DFT results

| formula | space group | system | functional | result |
|---|---|---|---|---|
| Ti5S4Se6 | C2/m, No. 12 | C2/m ordering, 53% unlike pairs | rSCAN | average DOS within approximately ±0.4 eV of the Fermi level 0.257 states/eV per atom |
| NiSbO2 | C222_1, No. 20 | FM ordering | LDA | average DOS within approximately ±0.4 eV of the Fermi level 0.328 states/eV per atom; spin polarization ratio near the Fermi energy -80.30 %; highest spin magnetic moment among all atomic sites 0.864 μB |
| CrAl3 | I4/mmm, No. 139 | - | LDA | average DOS within approximately ±0.4 eV of the Fermi level 0.490 states/eV per atom; highest spin magnetic moment among all atomic sites 1.486 μB |
| dimolybdenum carbide | Pbcn, No. 60 | biaxial ε_∥ = +1.5%, (100) plane | LDA | average DOS within approximately ±0.4 eV of the Fermi level 0.569 states/eV per atom |
| HfTaNbWSi2 | Ama2, No. 40 | - | r2SCAN+rVV10 | average DOS within approximately ±0.4 eV of the Fermi level 0.587 states/eV per atom |
| Nb2Sn3S6Se4 | P3m1, No. 156 | - | r2SCAN+rVV10 | average DOS within approximately ±0.4 eV of the Fermi level 0.281 states/eV per atom |
| Co6ZrSi4 | P-6m2, No. 187 | - | HSE06 | average DOS within approximately ±0.4 eV of the Fermi level 0.283 states/eV per atom |
| NbSn2 | Fddd | - | PBEsol | average DOS within approximately ±0.4 eV of the Fermi level 0.527 states/eV per atom |
| Mg3Pb4S7 | R-3m, No. 166 | pressurized to 1.5 GPa | PBEsol | average DOS within approximately ±0.4 eV of the Fermi level 0.050 states/eV per atom |
| Y5Rh2O12 | C2/m | at 8 GPa | r2SCAN | average DOS within approximately ±0.4 eV of the Fermi level 0.215 states/eV per atom; spin polarization ratio near the Fermi energy -84.43 %; highest spin magnetic moment among all atomic sites 0.761 μB |
| LuAu2Sn | Fm-3m, No. 225 | - | HSE06 | average DOS within approximately ±0.4 eV of the Fermi level 0.294 states/eV per atom |
| AuSbAs | P2_13, No. 198 | - | WC | average DOS within approximately ±0.4 eV of the Fermi level 0.396 states/eV per atom |
| Zr3Ir4Ge4 | Immm | - | SOGGA | average DOS within approximately ±0.4 eV of the Fermi level 0.490 states/eV per atom |
| Zr3CN2 | P-6m2, No. 187 | - | LAK | average DOS within approximately ±0.4 eV of the Fermi level 0.248 states/eV per atom |
| NiPd8In5 | Amm2, No. 38 | in the unit cell of NiAg8In5 | r2SCAN+rVV10 | average DOS within approximately ±0.4 eV of the Fermi level 0.560 states/eV per atom |
| Sc6Zr3SO2 | C2/m, No. 12 | under +6.75% shear between [001] and [010] | TASK | average DOS within approximately ±0.4 eV of the Fermi level 0.732 states/eV per atom |